* one N₂ molecule on free-standing monolayer H-phase MoS₂ with a seven-atom vacancy of one Mo and its six S neighbours, chemisorbed: RPBE-D3(0) on r2SCAN+rVV10 geometries (remark: one such state, which may not be the lowest) largest antiparallel local magnetic moment (magnitude, within the PAW sphere) 0.42 μ_B, maximum local moment magnitude, PAW-sphere integrated 0.45 μ_B